With r2SCAN+SOC + Boltzmann transport with a constant relaxation time, we obtain for CuZr5Sb3 [P63/mcm] (structure optimized with r2SCAN) (remark: the same calculation in r2SCAN missed its lab check on Hall coefficients for a constant mean free path; so anisotropic that a polycrystal's value can lie far from the mean) a weak-field ordinary Hall coefficient at 295 K with the magnetic field along the a axis of 4.60 ×10⁻¹⁰ m³/C, an ordinary weak-field Hall coefficient at 295 K with the field along the c axis (negative for electron-like carriers) of -14.2 ×10⁻¹⁰ m³/C and an ordinary ⟨RH⟩ (295 K, B → 0, orientation average) of -1.66 ×10⁻¹⁰ m³/C.

With r2SCAN+rVV10, we obtain for the removal of one surface atom as PCl3(g) on Cl/InP(110) with 5.4 Cl atoms nm⁻² adsorbed on the originally clean surface (1.47 nm² slab cell) (remark: not checked against measurements; a rebuilt layer, which a real surface needn't reach; an upper bound) a lowest removal energy found among the sites, with any ligands supplied by the surface of 3.64 eV.

Calculations on Cu2Sb [P4/nmm] with r2SCAN + Boltzmann transport (remark: this method missed its lab check) yield an a-axis electron mean free path at 295 K, ρλ/ρph of 12.3 nm, an electron mean free path λ along c at 295 K, from the ρλ product and the phonon-limited resistivity of 12.9 nm, a current-weighted electron MFP along a at 295 K of 12.9 nm and a λe along c (current-weighted, T = 295 K) of 13.2 nm.

With transition-state theory on rev-vdW-DF2//r2SCAN+rVV10, we obtain for the reaction AlCl3 → AlCl2* + Cl* at a full inhibitor layer of butanethiol (bound by BuSH → C4H9* + S* + ½ H2; 2.7 per nm²), less one molecule per cell, on clean tungsten (110) surface (cell footprint 1.48 nm², gas pressure set to 10 Pa) (remark: not checked against measurements; an upper limit; other bonds change too; with estimated vibrations) a log₁₀ of the net reaction rate per surface site (s⁻¹) at 150 °C, side reactions ignored of 4.3, a log₁₀ of the net reaction rate per surface site (s⁻¹) at 250 °C, side reactions ignored of 4.3 and a log₁₀ of the net reaction rate per surface site (s⁻¹) at 350 °C, side reactions ignored of 4.3.

Calculations on an isolated pair of neutral He and Br atoms (lowest electronic state found, relative to the separate atoms) with scalar-relativistic Hartree-Fock (remark: not checked against measurements) yield a pair potential V(r) at r = 2.2 Å of 0.356 eV, a pair potential V(r) at r = 2.4 Å of 0.178 eV, a pair potential V(r) at r = 2.6 Å of 0.087 eV and a pair potential V(r) at r = 2.8 Å of 0.042 eV.

With LAK, we obtain for Cu4Hf3Si2 [P-62m] (structure optimized with r2SCAN) a ballistic conductance per unit area across the (0001) plane of 0.279 ×10¹⁵ S/m², a ballistic conductance per unit area across the (10-10) plane of 0.270 ×10¹⁵ S/m², a ballistic conductance per unit area across the (11-20) plane of 0.266 ×10¹⁵ S/m² and a ballistic conductance per unit area across the (10-11) plane of 0.291 ×10¹⁵ S/m².

Calculations on the SiCl2Br + H⁺ + 2e⁻ channel in the electron ionization of gas-phase SiHCl2Br with ωB97M-V//ωB97X-D3(BJ) (remark: not checked against measurements) yield a thermodynamic threshold energy at 0 K of 17.32 eV.

Calculations on an O atom (bonded to 3 In and 1 Zn at 2.00 to 2.31 Å) in amorphous oxide with a metal composition of In:Ga:Zn = 1:1:2 (pristine, quenched model 4) with r2SCAN (remark: such values missed their lab check; a learned potential made the glass) yield a ¹⁷O QCC (C_Q) of -3.30 MHz and a η (EFG) of 0.63.

With LDA, we obtain for hafnium-doped wurtzite AlN (6.25% of the cation sites) with 2.08% compensating cation vacancies (relaxed lattice parameters and positions (zero stress), one Al44Hf3N48 SQS, no configurational averaging) a static dielectric constant in the c-plane, strain-clamped of 8.60 and a clamped static relative permittivity along the c axis of 10.49.

With HSE06 on r2SCAN geometries, we obtain for an In atom (bonded to 5 O and 1 H; to 5 O without the defect; 2.21 Å from the defect) at interstitial H (charge -1; as H on metal; nearest metals Ga at 1.6 Å, In at 2.2 Å, Zn at 3.5 Å, Zn at 3.8 Å and In at 4.0 Å) in amorphous InGaZnO4 of low density (4.75 g/cm³) (remark: such values missed their lab check, which had only other elements; a learned potential made the glass; usually not the lowest form at this charge) an indium-115 quadrupolar coupling C_Q of 230 MHz.

With transition-state theory on rev-vdW-DF2//r2SCAN+rVV10, we obtain for the reaction RuCpEt(CO)2 → C9H9O2Ru* + H* (by C-H scission; RuCpEt(CO)2 = dicarbonyl(cyclopentadienyl)(ethyl)ruthenium) at a full inhibitor layer of acetic acid (bound by AcOH → C2H3O2* + ½ H2; 7.6 per nm²), less one molecule per cell, on clean ruthenium (0001) surface (cell footprint 1.57 nm², gas pressure set to 10 Pa) (remark: not checked against measurements; a by-product's leaving isn't counted; a product has no bond to the surface, and might desorb; assumes that the H is carried off; other bonds change too; with estimated vibrations) a log₁₀ of the net reaction rate per surface site (s⁻¹) at 150 °C, side reactions ignored of -12.6, a log₁₀ of the net reaction rate per surface site (s⁻¹) at 250 °C, side reactions ignored of -10.8 and a log₁₀ of the net reaction rate per surface site (s⁻¹) at 350 °C, side reactions ignored of -9.5.

With HSE06, we obtain for Ti5Ge3 [P63/mcm] (structure optimized with r2SCAN) a ballistic conductance per unit area across the (0001) plane of 0.343 ×10¹⁵ S/m², a ballistic conductance per unit area across the (10-10) plane of 0.250 ×10¹⁵ S/m², a ballistic conductance per unit area across the (11-20) plane of 0.251 ×10¹⁵ S/m² and a ballistic conductance per unit area across the (10-11) plane of 0.326 ×10¹⁵ S/m².

Calculations on cleavage on the (211) plane of CaF2 [Fm-3m] (fluorite-type structure, cut between atomic planes 1.11 Å apart, with Ca and F outermost on both sides) with r2SCAN+rVV10 on r2SCAN geometries (remark: not checked against measurements; may depend on the slab's thickness) yield a relaxed work of separation W_sep in the 1×1 surface cell (both surfaces combined) of 1.72 J m-2.

With rev-vdW-DF2, we obtain for adsorbed CH3Br on Mo(111) (remark: this method missed its lab check on binding energies) a harmonic Gibbs free energy of adsorption at 10 Pa and 200 °C of 0.32 eV, a harmonic Gibbs free energy of adsorption at 10 Pa and 300 °C of 0.53 eV and a harmonic Gibbs free energy of adsorption at 10 Pa and 400 °C of 0.74 eV.

Calculations on a free-standing (001) film of 6 cation layers cut from anatase (I41/amd) TiO2 (at -2% biaxial strain, bare) with HSE06 on r2SCAN+rVV10 geometries (remark: not checked against measurements; the k-mesh can miss a band edge) yield a bulk-referenced electron affinity (average of the two surfaces) of 4.22 eV.

Calculations on the initial uptake of HfCl4 after the inhibitor acetic acid (100 Pa; a full layer wherever it stays) on amorphous Si3N4 bearing 4.3 NH2 and 4.3 NH nm⁻² compared with amorphous SiO2 bearing 4.1 OH nm⁻² (precursor partial pressure 10 Pa) with transition-state theory on rev-vdW-DF2//r2SCAN+rVV10 (no better than guessing on published processes) (remark: this method missed its lab check on sticking probabilities; first steps on ideal surfaces, not a film's selectivity; one patch of a glass that a learned potential made; the slab has a lower form; this approach missed its lab check on selectivity; uptake on Si3N4 may be too high; uptake on SiO2 may be too low) yield a log10 of the ratio of the uptake rate on Si3N4 to that on SiO2 at 150 °C of 5.4.

With HSE06 on r2SCAN geometries, we obtain for an H atom (neighbours Ga at 1.64 Å (which has 3 O), Ga at 2.03 Å (4 O); nearest O at 2.50 and 2.62 Å) at an O vacancy holding two H (charge +2; as one H on metal and a hydroxyl; the missing O was bonded to 1 In and 3 Ga; nearest metals Ga at 1.9 Å, Ga at 2.2 Å, Ga at 2.3 Å, In at 2.5 Å and Ga at 3.6 Å) in a-In-Ga-O (cation ratio In:Ga = 1:5) (remark: such values missed their lab check, which had only other elements; a learned potential made the glass) a NQCC C_Q for ²H of 0.071 MHz and a η (EFG) of 0.13.

Calculations on randomly placed interstitial O atoms in TiSi2 [Cmcm] (6.1 per 100 lattice sites, atoms at rest, averaged over directions) with r2SCAN + Kubo-Greenwood on PBEsol geometries (remark: not checked against measurements) yield an electrical resistivity in the T → 0 limit of 146 uOhm cm and a residual resistivity per unit defect concentration of 24 μΩ cm per % of sites.

With LAK with a full core hole on r2SCAN geometries, we obtain for a random O atom in amorphous oxide with a metal composition of In:Ga:Zn = 4:2:3 (defectless) (remark: such values missed their lab check; a learned potential made the glass) a photon energy at which the O K-edge absorption cross-section rises to 0.25 Mb (mean of 32 sites, 1 eV broadening, calibrated on the experimental ZnO peak) of 531.80 eV, a lowest O K-edge XAS onset energy among 32 sites (at a cross section of 0.25 Mb, broadened by 1 eV, aligned to the experimental ZnO peak) of 531.07 eV, a 32-site maximum of the O K-shell photoabsorption threshold Eth (0.25 Mb crossing, 1 eV smearing, calibrated to the experimental ZnO peak position) of 532.85 eV, a 1σ width of the distribution of O K-edge absorption onset energies over 32 sites of 0.50 eV, an O K-edge XAS onset energy averaged over the 3 sites coordinated by 2 In, 1 Ga and 1 Zn (at a cross section of 0.25 Mb, broadened by 1 eV, aligned to the experimental ZnO peak) of 531.96 eV and a photon energy at which the O K-edge cross-section first reaches 0.25 Mb, averaged over the 3 sites bonded to 2 In and 1 Zn (1 eV broadening, calibrated to the measured ZnO peak) of 531.37 eV.

Calculations on gaseous P(NH2)⁺ (doublet, cation of: amidophosphorus) with ωB97X-D3(BJ) yield a phosphorus–nitrogen distance of 1.586 Å.

Calculations on a surface Rh atom (bonded to 9 Rh, and to C and Al of the adsorbate; 0.2 Å above the adsorbate-free surface's top heavy atom) beside reacted AlMe2Cl (split into CH3AlCl (on Rh) and CH3 (on Rh)) on adsorbate-free Rh(111) (adsorption density 1.01 nm⁻²) with RPBE ΔSCF on r2SCAN+rVV10 geometries (remark: its lab check passed, but had no case like this; other products may be lower) yield a BE(Rh 3d5/2) relative to the Fermi edge with single-line experimental calibration of 307.13 eV and a binding energy offset of the rhodium 3d5/2 photoemission peak from the substrate's own peak of -0.09 eV.

Calculations on a freestanding (110)-oriented film of rocksalt AlN (Fm-3m, 16 cation layers thick) (no adsorbates) with one-shot HSE06 on r2SCAN+rVV10 orbitals and geometries (remark: not checked against measurements; the k-mesh can miss a band edge) yield an ionization energy averaged over both surfaces of 5.39 eV, an EA (average of both surfaces) of 2.96 eV and a theoretical Eg (counting any surface states) of 2.44 eV.

Calculations on a Zn atom (bonded to 4 O; 2.47 Å from the defect) at interstitial H (charge -1; as a hydroxyl; nearest metals Zn at 2.5 Å, Zn at 2.5 Å, Zn at 2.6 Å, Zn at 2.8 Å and Zn at 3.0 Å) in amorphous oxide with a metal composition of In:Ga:Zn = 1:3:6 with r2SCAN (remark: not checked against measurements; a learned potential made the glass; it may ionize in a larger cell; metals trap two of the electrons, and in HSE06 such forms are almost never as stable as charge +1; without the cell's charged background, about 0.2 eV higher per unit of positive charge; with the core hole its sign may differ) yield an initial-state ΔBE(Zn 1s) vs. the Zn mean in the defect-free film of -0.42 eV and an initial-state chemical shift of the Zn 1s XPS binding energy from the same atom's defect-free value of 0.24 eV.

Calculations on PO(OMe)3 adsorbed on α-cristobalite SiO2(101) with 4.9 single silanols per nm² (adsorbed as the whole molecule, 0.61 per square nanometre) with r2SCAN+rVV10 (remark: this method missed its lab check) yield an adsorption energy (negative if bound) of -1.06 eV.

Calculations on the aqueous equilibrium [Fe(C5H7O2)(H2O)4]²⁺ ⇌ [Fe(C5H7O2)(OH)(H2O)3]⁺ + H⁺ (ligand, in any protonation state: acetylacetonate) with r2SCAN-D4/SMD//B3LYP-D4 with no outer waters and a literature proton hydration energy (remark: the same calculation in ωB97M-V/SMD missed its lab check; the method's mean absolute error on like measurements is 4.0 log units) yield a dissociation constant (pKa, 25 °C) of -0.8.

Calculations on a free-standing (111) film of 5 cation layers cut from monoclinic (P21/c) Hf0.5Zr0.5O2 (Hf and Zr in alternate planes, with 1 HCl taken up on each face per 49 Å² cell) with r2SCAN+rVV10 (remark: not checked against measurements) yield a surface formation energy (mean of both faces, relative to the crystal and free HCl at 0 K) of 0.97 J m-2, a total energy referenced to the bulk monoclinic (P21/c) crystal and isolated HCl molecules at T = 0 K of 296.4 meV per cation and an average adsorption energy E_ads per HCl molecule, referenced to the clean slab (negative if favourable) of -2.061 eV.

Calculations on the etch step (*N)3SiF + HF(g) + H2O(g) → (*N)2SiF2 + *NH + H2O(g) (HF breaking the Si-N back bond, with H2O as the proton's relay) on a-Si3N4 (4.3 F nm⁻², 4.3 NH nm⁻²) (Si site with initial bond lengths Si-F 1.58 Å and Si-N 1.73, 1.77, 1.80 Å, breaking the 1.77 Å bond, 1.16 nm² cell) with HSE06-D3(BJ)//r2SCAN+rVV10 (remark: one patch of a glass that a learned potential made; one site of one small amorphous model; the surface is metastable, as it has a lower form) yield a theoretical initial thin-slab band gap including surface states of 4.97 eV, a slab valence band maximum (VBM) including surface states, relative to vacuum, before reaction of -6.93 eV, a lowest unoccupied orbital energy of the initial slab on the absolute vacuum scale of -1.96 eV and a theoretical thin-slab energy gap at the reaction saddle point, taking surface states into account of 5.03 eV.

With HSE06, we obtain for an O vacancy near the interface of amorphous Al2O3 on amorphous SiO2 (3.0 Å into the amorphous SiO2 from interface 2, at a site bonded to 2 Si) (remark: one site in one model) a total spin magnetic moment (q = +2) of 0.00 Bohr magnetons and a closest Si–Si distance across the vacancy at charge +2 of 5.13 Å.

With rev-vdW-DF2, we obtain for the band of the bend of OH bonded to Hf (mixed with the bend of OH bonded to two Al; one mode per cell) at the reacting site after the step O-HfCl3* + H2O → O-HfCl2(OH)* + HCl (earlier: HfCl4 binds at O-H and loses Cl as HCl) on hydroxylated α-Al2O3(0001), with 15.3 bridging OH per nm² (1.4 nm² cell) (remark: not checked against measurements; the product may have lower forms; less sure, as it couples to atoms that were held) an IR intensity per cell with the field normal to the surface of 0.5 km/mol.

With r2SCAN+rVV10, we obtain for TiCl4 on bare alpha-MoO3(010) (adsorbed as the whole molecule, 0.77 per square nanometre) an energy cost of deforming the surface to its adsorbed geometry of 0.01 eV, a molecular deformation energy on adsorption of 0.02 eV, an interaction energy of adsorbate and substrate frozen in their adsorbed geometries of -0.41 eV, a nonlocal correlation contribution to the adsorption energy (dispersion) of -0.30 eV, an adsorption-induced change in zero-point energy of 0.01 eV and an ω_max of the adsorbate (harmonic) of 500 cm-1.

With ωB97M-V//ωB97X-D3(BJ), we obtain for the gas-phase dissociation SbCl2(NHMe)⁻ → SbCl2⁻ + NHMe (remark: not checked against measurements; a ground state's spin is unsure) a fragmentation energy at 0 K of 2.29 eV.

With r2SCAN+rVV10//rev-vdW-DF2, we obtain for the reaction cyclo[C(CH2CH3)(SiCl)CHCHCHCH]* → (EtCp)* + SiCl* on Ni/Si-terminated NiSi(010) (axes b < a < c) (remark: not checked against measurements) a ΔrE for separately adsorbed species of -0.54 eV.